Simulation summary

r2SCAN run on Si0.62B0.23Al0.15OxNy glass (N/(N+O) = 0.2) (remark: a learned potential made the glass) finished: dielectric constant κ (static) = 4.57
r2SCAN run on Si0.29B0.26N0.24C0.21 glass (ρ = 2.525 g/cm³) (remark: a learned potential made the glass) finished: dielectric constant κ (static) = 10.5